Simulation summary

Task: estimate the DFT-r2SCAN result for AgCd<sub>2</sub>GaSe<sub>4</sub> (Cm).
Answer: calculated occupied-unoccupied gap 0.125 eV

Task: estimate the OFR2 result for MoWSi3C5 (Cm) (remark: doubtful: it includes the strain energy of another functional's geometry).
Answer: ΔH<sub>f</sub> 0.29 eV/atom

Task: estimate the DFT-r2SCAN result for MgHg<sub>3</sub>S<sub>4</sub> (P-43m).
Answer: CBM effective mass 0.10 mₑ

Task: estimate the r2SCAN+SOC result for germanium substituting for silicon (next to 7 Hf, 1 Ni and 1 Si) in Hf<sub>3</sub>NiSi<sub>3</sub> (C2/m) (1-in-18 replacement).
Answer: density of states N(E) averaged over approximately E<sub>F</sub> ± 0.4 eV 0.416 states/eV per atom

Task: estimate the PET-OMat-S (machine-learned potential) result for a neutral Hg vacancy (site 2 of 4) in CdHg4Zn3S8 (P3m1) (48-atom cell, from the pure elements).
Answer: formation enthalpy 1.88 eV

Task: estimate the optB88-vdW result for bismuth substituting for silicon (next to 4 Si and 4 Zr) in zirconium disilicide (C2/c) (1-in-20 replacement) (remark: doubtful: it includes the strain energy of another functional's geometry).
Answer: substitutional energy 1.84 eV

Q: What does HSEsol give for a (11-20) slab of AlSiCN (P3m1) (10.8 Å thick layer)?
A: The calculated bandgap is 2.91 eV.

Q: What does HISS give for manganese substituting for gold in NbAu<sub>2</sub> (P6/mmm) (1-in-18 replacement) (remark: doubtful)?
A: The net spin magnetization integrated over the cell is 3.038 Bohr magnetons.

Task: estimate the PET-OMat-S (machine-learned potential) result for Ti<sub>2</sub>NbAl<sub>5</sub> (I4/mmm).
Answer: wavenumber of the lowest-lying optical phonon at the Brillouin zone centre (negative if imaginary) 153.5 cm^-1

Task: estimate the DSH result for MgCN2 (R-3m).
Answer: calculated bandgap 6.75 eV

Task: estimate the DD-PBE0 result for a neutral missing barium atom in BaMgS<sub>2</sub>O<sub>8</sub> (R-3) (48-atom supercell).
Answer: calculated largest energy gap near the Fermi level 8.365 eV, net spin magnetization integrated over the cell 2 Bohr magnetons and maximum local spin moment 0.143 Bohr magnetons

Task: estimate the mBEEF result for the (100) surface of BaHAt (P4/nmm) (11.8 Å film) (remark: doubtful: it includes the strain energy of another functional's geometry).
Answer: surface energy 0.30 J m-2